{"compound": "α-cristobalite SiO₂(101) with single silanols (one OH per surface Si) at 4.9 per nm²", "system": "reaction O-MoCl4* + H2O + H2O → O-MoCl3(OH)* + HCl + H2O (co-reactant's ligand exchange; following O-H* + MoCl5 → O-MoCl4* + HCl; the grafted Mo is bonded to one O of the surface), A = 1.63 nm² per surface cell", "method": "transition-state theory on r²SCAN+rVV10", "remark": "this method missed its lab check on barriers; the products lie above the transition state; the saddle may be that of another motion", "base-10 logarithm of the rate constant (s⁻¹) at 100 °C, with an intermediate as the initial state": 2.8, "base-10 logarithm of the rate constant (s⁻¹) at 200 °C, with an intermediate as the initial state": 5.3, "base-10 logarithm of the rate constant (s⁻¹) at 300 °C, with an intermediate as the initial state": 6.9, "base-10 logarithm of the rate constant (s⁻¹) at 400 °C, with an intermediate as the initial state": 8.1}
{"compound": "Si(001)-(2×1):H", "system": "reaction H* + H* → H2(g) (recombinative desorption) with one atom from each of two neighbouring top atoms that aren't dimerised (SiH-H and GeH-H), A = 2.36 nm² per surface cell", "method": "transition-state theory on ωB97M-V//r²SCAN+rVV10", "remark": "r2SCAN+rVV10 missed its lab check on barriers; a lower path may exist", "log₁₀ of the first-order rate constant for barrier crossing at 400 °C, in s⁻¹": -5.8, "log₁₀ of the first-order rate constant for barrier crossing at 600 °C, in s⁻¹": -1.4, "log₁₀ of the first-order rate constant for barrier crossing at 800 °C, in s⁻¹": 1.4, "log₁₀ of the first-order rate constant for barrier crossing at 1000 °C, in s⁻¹": 3.3}